With MACE-MPA-0 (machine-learned potential), we obtain for cubic Y3MgS (Pm-3m, No. 221) a VRH shear modulus G of 29.87 GPa, a VRH-averaged elastic modulus E of 76.92 GPa, a C11 of 134.5 GPa, a C12 of 23.23 GPa, a C44 of 19.17 GPa and a Poisson's ratio (Voigt–Reuss–Hill average) of 0.287.

With PET-OMat-S (machine-learned potential), we obtain for orthorhombic Y2ScN3 (Immm, No. 71) a VRH shear modulus G of 123.7 GPa, a VRH-averaged elastic modulus E of 296.4 GPa, a Poisson's ratio (Voigt–Reuss–Hill average) of 0.198, a longitudinal sound speed in the polycrystalline material of 7.833 km s⁻¹, a polycrystalline shear wave velocity of 4.808 km s⁻¹ and an elastic Debye temperature θD of 660.4 K.

Calculations on NaAlHfO4 (I-4) with GGA-PBEsol yield a VRH shear modulus G of 21.06 GPa, a VRH-averaged elastic modulus E of 53.62 GPa, a C11 of 67.93 GPa, a C12 of 25.38 GPa and a C13 of 28.15 GPa.

With MACE-MPA-0 (machine-learned potential), we obtain for cubic Zn2AgSc (F-43m, No. 216) a VRH shear modulus G of 22.18 GPa, a VRH-averaged elastic modulus E of 60.75 GPa, a C11 of 89.34 GPa, a C12 of 71.65 GPa, a C44 of 40.31 GPa and a Poisson's ratio (Voigt–Reuss–Hill average) of 0.369.

Calculations on tetragonal ordered Mg0.25Cd0.25Hg0.5Te (I-42m, No. 121) with GGA-PBEsol yield a VRH shear modulus G of 13.25 GPa, a VRH-averaged elastic modulus E of 35.81 GPa, a C11 of 50.92 GPa, a C12 of 35.32 GPa and a C13 of 34.73 GPa.

With PET-OMAD-S (machine-learned potential), we obtain for MgCd4S5 (I-4m2) a VRH shear modulus G of 16.73 GPa, a VRH-averaged elastic modulus E of 45.86 GPa, a C11 of 86.82 GPa, a C12 of 37.76 GPa, a C13 of 52.74 GPa and a C33 of 70.36 GPa.

Calculations on orthorhombic CuRhMoW (Pmmm, No. 47) with MACE-MPA-0 (machine-learned potential) yield a VRH shear modulus G of 75.33 GPa, a VRH-averaged elastic modulus E of 207.8 GPa, a Poisson's ratio (Voigt–Reuss–Hill average) of 0.380, a longitudinal sound speed in the polycrystalline material of 5.495 km s⁻¹, a polycrystalline shear wave velocity of 2.421 km s⁻¹ and an elastic Debye temperature θD of 334.3 K.

With SevenNet-l3i5 (machine-learned potential), we obtain for hexagonal Ni6NbGe (P-6m2, No. 187) a VRH shear modulus G of 55.54 GPa, a VRH-averaged elastic modulus E of 152.7 GPa, a C11 of 288.2 GPa, a C12 of 168.3 GPa, a C13 of 151.6 GPa and a C33 of 306.2 GPa.